At the MACE-MPA-0+D3(BJ) (machine-learned potential) level, HfSSe (P3m1) (-4.5% uniaxial strain along [0001]) shows a volume per atom of 21.9 Å³/atom.
At the PW91 level, BaZrTe3 (P6_3/mmc) shows a density of states N(E) averaged over approximately EF ± 0.2 eV of 0.395 states/eV per atom.
At the r2SCAN level, CrNbS4 (P-6m2) (at 4 GPa) (remark: doubtful) shows a calculated energy gap of 0.00 eV.
According to PBE+D2, Cu3SbTe4 (R3m) (at 1.5 GPa) has a density of states N(E) averaged over approximately EF ± 0.2 eV of 0.563 states/eV per atom.
According to PBE, PtNiSi2 (Pmc21) (-1.5% uniaxial strain along [001]) has a density of states N(E) averaged over approximately EF ± 0.2 eV of 0.251 states/eV per atom, an E_strain of 2.295 meV atom⁻¹ and a uniaxial stress (+ tensile, − compressive) of -3.433 GPa.
At the PBEsol level, ordered Ge1.5Si1.5N4 (C2) (+2% biaxial strain in the (010) plane, other dimensions held) shows a calculated energy gap of 2.52 eV.
At the PBE level, YSeH (P-6m2) (+1.5% biaxial strain in the (0001) plane) shows an ε(0) of 15.2.
According to MEAM (force field), MnCo7 (P4/mmm) (-2% biaxial strain in the (110) plane) has a volume per atom of 10.8 Å³/atom.
According to PBE, ordered Sn0.625Ge0.375 (P-43m) (+1.2% biaxial strain in the (001) plane) has a calculated energy gap of 0.00 eV.
According to PBE, VPtNi (Pmmm) (+3% biaxial strain in the (001) plane, other dimensions held) has a density of states N(E) averaged over approximately EF ± 0.2 eV of 0.895 states/eV per atom.
At the PET-MAD-S 1.6 (machine-learned potential) level, Mg2Zn2SeTe3 (Pmm2) (+3.6% shear strain between [001] and [010]) shows a minimum optical phonon frequency ω_min at the Γ point (imaginary modes negative) of 48.78 1/cm.
At the PBEsol level, a sheet of diphosphorus triselenide (+1% uniaxial strain in its plane, at right angles to a shortest lattice vector) (remark: doubtful: the k-points may have missed a band edge, or a crossing of bands) shows an ionization potential (IP) of 5.41 eV.
According to PBEsol, Cs2CdSnBr5Cl (Amm2) has a ΔHf of -1.38 eV per atom.
At the PBE0@PBE level, Cd2SeTe (P-4m2) shows a calculated energy gap of 1.99 eV.
At the HSE06@PBE level, Cd4ZnSeS4 (Cm) shows a calculated energy gap of 1.94 eV.
According to PBEsol, Cd2PF (R-3m) (at 5 GPa) (remark: doubtful) has a density of states N(E) averaged over approximately EF ± 0.2 eV of 0.034 states/eV per atom.
As measured, MgSiO3 (enstatite, Pbca) has a band gap of 8.8 eV (300 K, normal-incidence specular reflectance). According to HSE06@PBE, magnesium metasilicate (Cm) has a calculated energy gap of 3.61 eV.
At the PBEsol level, SiSn (Cm) (+1% biaxial strain in the (100) plane) shows a largest Si–ligand distance in the first coordination shell of 2.716 Å and an out-of-plane strain ε⊥ for the (100) orientation of -0.478 %.
At the LDA level, MgCdZn2O4 (Pmm2) (-3% biaxial strain in the (100) plane) (remark: without LO-TO splitting) shows a maximum zone-center phonon frequency (no LO-TO splitting) of 591 1/cm.
According to PBE, L11 PtCu (R-3m) has a volume per atom of 14.0 Å³/atom.
According to PBEsol, CsLaMoO5 (P4/nmm) (at 9 GPa) (remark: doubtful) has an electron effective mass of 4.15 m0.
According to PBE, Sr2YSbO6 (Fm-3m) has an electron effective mass of 0.37 m0.
According to PBEsol, ordered In0.2Ga0.8Bi (R3m) has a density of states N(E) averaged over approximately EF ± 0.2 eV of 0.139 states/eV per atom.
At the PBE+D3 level, HgZn4Se4Te (Imm2) (+2.4% biaxial strain in the (001) plane) shows an electron effective mass of 0.04 m0.